{"formula": "RbAlPBr", "sg": "Cc", "xc": "DFT-PBEsol", "mean atomic volume [Å3/atom]": 31.2}
{"formula": "ZrSnS₂Se₂", "case": "2D sheet", "xc": "DFT-HSE06", "remark": "doubtful: the step to a band edge, which was taken from another method's bands, may not hold here", "calculated minimum direct energy gap [eV]": 0.843}